Calculations on the reaction Cl* + H* → HCl(g) (recombinative desorption) at facing atoms of two dimer rows (Si-Cl and Si-H) on otherwise clean Si(001)-2×1 (2.36 nm² cell) with rev-vdW-DF2//r2SCAN+rVV10 (remark: r2SCAN+rVV10 missed its lab check on barriers; a spin crossing wasn't calculated; a state with two lone dangling bonds may have a lower, spin-polarized form) yield a ΔE‡ of 1.88 eV, a reverse barrier height with respect to the products in their adsorbed state of 0.01 eV and an overall kinetic barrier for reaction and desorption (largest cumulative climb between any state and a later one) of 2.28 eV. Calculations on the etch step (*NH)(*O)2SiF + HCl(g) → (*O)2SiClF···*NH2 (HCl adding across the Si-N back bond; NH in place of one of the site's O neighbours) on SiO2(101) (α-cristobalite) with a surface hydroxyl density of 4.9 nm⁻² in the form of single silanols (1.63 nm² cell) with ωB97M-V//r2SCAN+rVV10 (remark: r2SCAN+rVV10 missed its lab check on barriers) yield an activation energy E_a, referenced to the adsorbed state of 0.75 eV, a ΔE_TS (relative to the separated reactants) of 0.44 eV and a reverse reaction barrier of 0.10 eV.